Computed values

## α-cristobalite SiO2(101) surface with 4.9 single silanol groups per nm², O atom (in C3H9O3Si; bonded to 2 O) of the adsorbed product of the step O-SiMe3* + O3 → O-SiMe2(CH2-OOOH)* (earlier: SiMe3(NMe2) binds at O-H and loses NMe2 as HNMe2), coverage 0.61 × 10¹⁴ cm⁻²
HSE06 ΔSCF on r2SCAN+rVV10 geometries results
remark: its lab check passed, but had no case like this; the product may have lower forms; less sure, as electrons probably drifted into a level that the hole pulls down
core-level O 1s binding energy (from the vacuum level of the adsorbate-free surface, calibrated to one measured line): 540.69 eV
core-level O 1s binding-energy shift (relative to the substrate's own line): 2.74 eV